Computed values

| crystal | symmetry | method | calculated E_gap [eV] |
|---|---|---|---|
| RbTlOsF6 | P312 | HSE | 2.24 |
| C₃H₅AgOS₂ | No. 14 | HSE | 2.79 |
| C₃₂H₂₂Cl₂N₂O₄Pd | No. 2 | HSE | 2.92 |
| Ag₃P₂O₇ | No. 74 | HSE | 1.27 |
| Pd₂AuSe₃ | No. 164 | HSE | 0.00 |
| Cs₃Pu₂Br₉ | No. 164 | HSE | 3.31 |
| Pd₄InSb₃ | No. 44 | HSE | 0.00 |
| C₈H₂₄N₄P₄ | No. 88 | HSE | 5.50 |
| NH₄GdP₄O₁₂ | No. 15 | r²SCAN | 5.13 |
| Hf₃Cu₄Ga₂ | No. 12 | r²SCAN | 0.00 |
| Hf₂TiO₆ | No. 136 | GW (G0W0 from r²SCAN) | 4.62 |
| CsMgAuSe₂ | No. 67 | HSE | 2.96 |